## SnF4(001), reaction Sn(acnac)2* + 2 F* → Sn vacancy + SnF2(acnac)2(g) (acnac = 4-iminopent-2-en-2-olate) at a top Sn atom (originally bonded to 6 F), 1.65 nm² cell
ωB97M-V//r2SCAN+rVV10 results
remark: not checked against measurements
etch product desorption energy: 4.33 eV

## GaF3(01-12) at its sixfold site, reaction Ga(OCH3)2* + F* → Ga vacancy + GaF(OCH3)2(g) at a top Ga atom (originally bonded to 6 F), 2.01 nm² cell
r2SCAN+rVV10 results
remark: not checked against measurements; a state may be metastable
etch product desorption energy: 5.39 eV